{"compound": "AlN(0001), with three F for every four top Al atoms", "system": "surface Al atom (bonded to F and 3 N; 1.7 Å below the adsorbate-free surface's top heavy atom) beside intact adsorbed HNMe2, coverage 1.00 per nm²", "method": "HSE06 ΔSCF on r2SCAN+rVV10 geometries", "remark": "its lab check passed, but had no case like this; the slab has an unscreened polarization field; the slab's own field lowers the top's lines by roughly 0.55 eV against the substrate's; its calibration, in a metal, may not carry over; a bond of the surface opens", "core-level Al 2p3/2 binding energy (from the vacuum level of the adsorbate-free surface, calibrated to one measured line) [eV]": 79.79}
{"compound": "clean Al(111) surface", "system": "surface Al atom (bonded to 9 Al, and to Cl of the adsorbate; 0.1 Å above the adsorbate-free surface's top heavy atom) beside reacted Si2Cl6 (split into Cl5Si2 (on Al) and Cl (on Al)), adsorbate coverage of 0.91 per nm²", "method": "r2SCAN ΔSCF on r2SCAN+rVV10 geometries", "remark": "its lab check passed, but had no case like this; other products may be lower", "core-level Al 2p3/2 binding energy (from the Fermi level, calibrated to one measured line) [eV]": 72.96, "core-level Al 2p3/2 binding-energy shift (relative to the substrate's own line) [eV]": 0.31, "initial-state part of the Al 2p3/2 shift (relative to the substrate's own line) [eV]": 0.38, "final-state (screening) part of the Al 2p3/2 shift (relative to the substrate's own line) [eV]": -0.07}